Calculated properties

| formula | space group | method | theoretical minimum direct energy gap less the fundamental gap with the dielectric-dependent range-separated hybrid DD-RSH-CAM [eV] |
|---|---|---|---|
| monoclinic lithium nitridoborate | No. 14 | DD-RSH-CAM | 0.19 |
| CaBAsO5 | P21/c | DD-RSH-CAM with spin-orbit coupling | 0.15 |
| cubic ordered Hg0.75Zn0.25S | No. 215 | DD-RSH-CAM with spin-orbit coupling | 0.00 |
| triclinic As5H3S4 | No. 1 | DD-RSH-CAM with spin-orbit coupling | 0.27 |
| monoclinic aluminum monotelluride | No. 12 | DD-RSH-CAM with spin-orbit coupling | 0.20 |
| cubic Rb3Sb | Fm-3m | DD-RSH-CAM with spin-orbit coupling | 0.17 |
| rhombohedral thallium zinc tantalum oxide Tl3Zn2Ta3O14 | No. 166 | DD-RSH-CAM with spin-orbit coupling | 0.17 |
| Na3H5Se4O16 | P-1 | DD-RSH-CAM with spin-orbit coupling | 0.00 |